First-principles data

compound  case  theory  remark  net spin moment (charge state 0) [μB]  length of the Cl atom's shortest bond, to Si (charge state 0) [Å]  intrinsic atomic orbital (IAO) charge of the Cl atom (charge state 0) [e]
•Si≡C3 center with Cl added close to the SiO2/4H-SiC{0001} interface of model 3  at a depth of 0.7 Å in 4H-SiC, measured from interface 1 between its Si face (0001) and SiO2  DFT-HSE06  one site in one model; its depth differs with its charge  0.00  2.063  -0.27